According to RPBE, diffusion of the interstitial O along the Σ5 (310)[001] symmetric tilt grain boundary in CsCl-type IrAl (remark: not checked against measurements) has an E_segr vs the same defect in bulk IrAl (<0 = bound) of -2.85 eV. According to RPBE, diffusion of the Al self-interstitial along the metastable form of the coincidence interface of IrAl(110) with O-terminated α-quartz SiO2(0001) (commensurate 10:6 interface supercell, rotated 0°, SiO2 strained 1.4%/-0.6%) (remark: the same calculation in r2SCAN missed its lab check; an idealized interface; the clean interface may be only metastable) has an E_segr vs the same defect in bulk IrAl (<0 = bound) of -9.49 eV.